First-principles data

TM predicts that S2 Sb2 Te1 in R3m, #160 (remark: doubtful: it includes the strain energy of another functional's geometry) has an energy relative to the R-3m phase of -65.38 meV per atom.

PBEsol gives α-sodium azide an energy relative to the R-3m phase of -0.01 meV per atom.

r²SCANh gives Ca1 Mg1 Se2 in R3m, #160 (remark: doubtful: it includes the strain energy of another functional's geometry) an energy relative to the R-3m phase of 82.65 meV per atom.

r2SCAN predicts that Ba2SeTe in P4/mmm has an energy relative to the R-3m phase of 24.56 meV per atom.

HSE06 predicts that Y2C in Cmcm (remark: doubtful: it includes the strain energy of another functional's geometry) has an energy relative to the R-3m phase of 91.35 meV per atom.

HSE06 gives BSe in P-3m1 (remark: doubtful: it includes the strain energy of another functional's geometry) an energy relative to the R-3m phase of 0.11 meV per atom.

PET-MAD-S 1.6 (machine-learned potential) gives Au1 S2 Sc1 in P3m1, #156 an energy relative to the R-3m phase of 152.3 meV per atom.

r2SCAN gives MgCdO2 in R3m an energy relative to the R-3m phase of 94.69 meV per atom.

GFN1-xTB (tight binding) predicts that Bi2Te3 in R3m has an energy relative to the R-3m phase of -11.50 meV per atom.

PET-OMat-S (machine-learned potential) gives GaSe in Fm-3m (remark: doubtful: it includes the strain energy of another functional's geometry) an energy relative to the R-3m phase of 214.7 meV per atom.

r2SCAN gives ordered MgS0.5Se0.5 in I-42d, #122 an energy relative to the R-3m phase of 0.94 meV per atom.

WC gives ordered BaS0.5Te0.5 in P4/mmm, #123 (remark: doubtful: it includes the strain energy of another functional's geometry) an energy relative to the R-3m phase of 61.49 meV per atom.